Computed values

Calculations on the reaction O-H* + SiMe3Cl → O-SiMe2Cl* + CH4 (first ligand exchange) on low-cristobalite SiO2(101) with 4.9 single silanol groups per square nanometre (surface cell area 1.63 nm²) with transition-state theory on ωB97M-V//r2SCAN+rVV10 with a CCSD(T) cluster correction (remark: r2SCAN+rVV10 missed its lab check on barriers; a lower path may exist; other bonds change too) yield a decadic logarithm of the rate per available site in 1/s, from the gas phase over the barrier, at 1 Torr and 100 °C of -19.8, a decadic logarithm of the rate per available site in 1/s, from the gas phase over the barrier, at 1 Torr and 200 °C of -15.5, a decadic logarithm of the rate per available site in 1/s, from the gas phase over the barrier, at 1 Torr and 300 °C of -12.7, a decadic logarithm of the rate per available site in 1/s, from the gas phase over the barrier, at 1 Torr and 400 °C of -10.7, a log10 k_ads→TS (k in s⁻¹) at 100 °C of -14.7 and a log10 k_ads→TS (k in s⁻¹) at 200 °C of -9.1. With transition-state theory on HSE06-D3(BJ)//r2SCAN+rVV10 with a CCSD(T) cluster correction, we obtain for the reaction PH3(g) → PH2* + H* (dissociative adsorption) at the two atoms of one dimer (bare Si and bare Si) on Cl/Si(001)-(2×1), Cl-covered everywhere but the reaction site (surface cell area 2.36 nm²) (remark: r2SCAN+rVV10 missed its lab check on barriers) a decadic logarithm of the rate per available site in 1/s, from the gas phase over the barrier, at 1 Torr and 800 °C of 4.6, a decadic logarithm of the rate per available site in 1/s, from the gas phase over the barrier, at 1 Torr and 1000 °C of 4.3, a log10 k_ads→TS (k in s⁻¹) at 400 °C of 6.4, a log10 k_ads→TS (k in s⁻¹) at 600 °C of 7.8, a log10 k_ads→TS (k in s⁻¹) at 800 °C of 8.7 and a log10 k_ads→TS (k in s⁻¹) at 1000 °C of 9.4.